- Si-I, Alᵢ defect, charge +2, spin 1/2, about Td symmetry, nucleus: Si with 4 Si at 2.35 to 2.36 Å, 9.73 Å from the atom with the most spin, mean of 12 alike: DD-PBE0 on HSE06 geometries integrated spin magnetization in the atom's Voronoi volume 0.004 electrons
- 3C-SiC (F-43m), O on C's site next to a vacancy of Si, 3C polytype, charge -1, spin 1/2, about Cs symmetry, nucleus: Si with 4 C at 1.83 to 1.91 Å, 1.83 Å from the atom with the most spin: r²SCAN on HSE06 geometries integrated spin magnetization in the atom's Voronoi volume 0.003 electrons
- α-Al₂O₃ (R3̄c), Feᵢ defect, charge +3, spin 1/2, about Ci symmetry, nucleus: Fe with 6 O at 1.88 to 1.89 Å and 2 Al at 2.27 Å, part of the defect and with the most spin: DD-PBE0 on HSE06 geometries integrated spin magnetization in the atom's Voronoi volume 0.987 electrons
- quartz (SiO₂) (P3₂21), Hᵢ–V_Si center, charge +1, spin 1, about C1 symmetry, nucleus: Si with 4 O at 1.58 to 1.69 Å, 3.9 Å from the atom with the most spin: r²SCAN on HSE06 geometries integrated spin magnetization in the atom's Voronoi volume 0.001 electrons
- m-HfO₂, V_O–C_O center, charge -1, spin 1/2, on the O site with 4 Hf at a mean 2.20 Å and the O site with 3 Hf at a mean 2.08 Å, about C1 symmetry, nucleus: Hf with 6 O at 2.03 to 2.24 Å, with the most spin: r²SCAN on HSE06 geometries integrated spin magnetization in the atom's Voronoi volume 0.323 electrons
- zinc-blende SiGe (F-43m), P on Ge's site next to a vacancy of Si, an ordered alloy, charge 0, spin 1/2, about Cs symmetry, nucleus: Ge with 3 Si at 2.41 to 2.50 Å, 3.64 Å from the atom with the most spin, mean of 2 alike: r²SCAN on HSE06 geometries integrated spin magnetization in the atom's Voronoi volume 0.031 electrons
- β-Si₃N₄, Fe_Si defect, charge +1, spin 5/2, about Cs symmetry, nucleus: Si with 4 N at 1.71 to 1.76 Å, 3.23 Å from the atom with the most spin: DD-PBE0 on HSE06 geometries (remark: a state with opposed spins is lower; not HSE06's ground state) integrated spin magnetization in the atom's Voronoi volume 0.009 electrons
- Si2N2O (Cmc21), P on Si's site, charge -2, spin 1/2, about C1 symmetry, nucleus: P with 1 O at 1.63 Å and 1 N at 1.76 Å, part of the defect and with the most spin: PBEsol on HSE06 geometries (remark: this charge is never the stable one) integrated spin magnetization in the atom's Voronoi volume 0.613 electrons